First-principles data

isolated Bi(ads) at step B (triangular microfacet) of Ag(111) by PBEsol (remark: the same calculation in r2SCAN+rVV10 missed its lab check on metal adatoms) -> E_ads at the step foot (vs. free atom, negative = bound) -3.561 eV
reaction SiH3N(CH3)2* → N(CH3)2* + SiH3* on Si-terminated PtSi(011) (axes b < a < c) precovered with 3.8 CH2CHCH2 per nm², 1.58 nm² cell by optB88-vdW//rev-vdW-DF2 (remark: the same calculation in rev-vdW-DF2 missed its lab check on clean surfaces' barriers) -> reaction barrier measured from the adsorbed reactant 0.33 eV
the aqueous reaction H3PO4 + Ge(OH)(GeH3)2(OGeH3) → P(O)(OH)2(OGe(OH)(GeH3)2) + GeH3(OH), undissociated molecules at 1 mol/L in pure water, no explicit solvent by ωB97M-V/C-PCM//B3LYP-D4 (remark: checked against only a few measurements) -> Gibbs free energy of reaction at 25 °C -11.2 kJ/mol
HfO2 (Pca21), N on O's site next to Sc on Hf's site, charge +3, spin 1/2, on the O site with 3 Hf at a mean 2.10 Å, about C1 symmetry, nucleus: O with 4 Hf at 2.11 to 2.34 Å, 3.61 Å from the atom with the most spin by DD-PBE0 on HSE06 geometries (remark: the electron may be partly the host's own) -> isotropic ¹⁷O hyperfine constant A_iso -3.23 MHz, ¹⁷O anisotropic HFCC A_aniso (A∥ = A_iso + 2A_aniso) -1.64 MHz, ¹⁷O nuclear quadrupole coupling e²Qq/h 0.93 MHz, net unpaired spin inside the atomic Voronoi polyhedron 0.009 electrons
exchange reaction HfI₄(g) + TiCl₄(g) → HfClI₃(g) + TiCl₃I(g) by transition-state theory with Eckart tunneling on ωB97M-V//ωB97X-D3(BJ) (remark: not checked against measurements; a lower saddle may exist; overstated, as the saddle lies below the reactants) -> log₁₀ of the second-order rate constant (cm³ molecule⁻¹ s⁻¹) in the infinite-pressure limit at 100 °C -14.2, log₁₀ of the second-order rate constant (cm³ molecule⁻¹ s⁻¹) in the infinite-pressure limit at 200 °C -14.4, log₁₀ of the second-order rate constant (cm³ molecule⁻¹ s⁻¹) in the infinite-pressure limit at 300 °C -14.5, log₁₀ of the second-order rate constant (cm³ molecule⁻¹ s⁻¹) in the infinite-pressure limit at 400 °C -14.6
amorphous multicomponent oxide with In, Ga and Zn cations in a mole ratio of 1:3:2, O atom (bonded to 2 Ga and 1 Zn; 3.57 Å from the defect) at interstitial H (charge -1; as a hydroxyl; nearest metals Ga at 2.4 Å, Zn at 2.4 Å, In at 2.7 Å, Ga at 3.0 Å and Ga at 3.0 Å) by LAK on r2SCAN geometries (remark: such values missed their lab check; a learned potential made the glass; metals trap two of the electrons, and in HSE06 such forms are almost never as stable as charge +1) -> electric quadrupole coupling constant C_Q of the O-17 nucleus 4.36 MHz
Ge dangling bond back-bonded to three Ge atoms near the GeO₂/Ge(001) interface, 1.5 Å into the Ge from interface 2, total charge -1, reaction: Ge-H → H in one of that atom's back bonds by r2SCAN + transition-state theory with a kT/h prefactor (remark: one path at one site in one model; not checked against measurements) -> base-10 logarithm of the reverse rate constant (s⁻¹) including zero-point energy at 125 °C 8.3, base-10 logarithm of the reverse rate constant (s⁻¹) including zero-point energy at 400 °C 10.4
EtOH adsorbed on GaAs(110), with one OH on each top Ga and one H on each top As, coverage 0.74 per nm², intact by rev-vdW-DF2//r2SCAN+rVV10 (remark: not checked against measurements; the surface is metastable, as it has a lower form) -> adsorption energy (negative if bound) -0.79 eV
amorphous multicomponent oxide with In, Ga and Zn cations in a mole ratio of 1:1:4, Zn atom (bonded to 4 O; 3.11 Å from the defect) at interstitial H (charge +1; as a hydroxyl; nearest metals Zn at 2.3 Å, Ga at 2.4 Å, Zn at 2.5 Å, Ga at 2.6 Å and Zn at 3.1 Å) by HSE06 on r2SCAN geometries (remark: such values missed their lab check; a learned potential made the glass; includes a lasting rearrangement of the glass; the sign means little, as η is near 1) -> ⁶⁷Zn quadrupolar coupling constant C_Q 6.4 MHz
amorphous InGaZnO₄ slab bearing 6.9 OH per square nanometer of surface, band of the O-H stretch of OH bonded to Ga (one mode per cell) at the reacting site after the step O-H* + O-AlCl2* → (O)2AlCl* + HCl (earlier: AlCl3 monomer binds at O-H and loses Cl as HCl), 1.2 nm² cell by r2SCAN+rVV10 (remark: such values missed their lab check in r2SCAN+rVV10; one small patch, and a learned potential made the glass; other bonds also changed, which the equation doesn't show; the product may have lower forms) -> harmonic vibrational frequency 3824 cm-1, anharmonic frequency (Morse estimate) 3638 cm-1, vibrational wavenumber in the harmonic approximation with hydrogen exchanged for deuterium 2784 cm-1
diffusion of the pair of substitutional Mg and a vacancy on Ti sites along the (011) twin boundary in C54 TiSi2, with a the shortest axis and c the longest by PBEsol (remark: not checked against measurements) -> ΔE_m ([100]) 4.12 eV, ΔE_m ([011̄]) 2.94 eV, minimum migration barrier over directions, relative to the bulk value -1.07 eV, migration barrier in the easiest direction minus the bulk's, plus the segregation energy -2.19 eV
amorphous multicomponent oxide with In, Ga and Zn cations in a mole ratio of 10:1:1, In atom (bonded to 6 O at 2.12 to 2.50 Å) (the higher in coupling of 2 such), defect-free, quenched sample 6 by HSE06 on r2SCAN geometries (remark: such values missed their lab check, which had only other elements; a learned potential made the glass) -> C_Q(¹¹⁵In) 165 MHz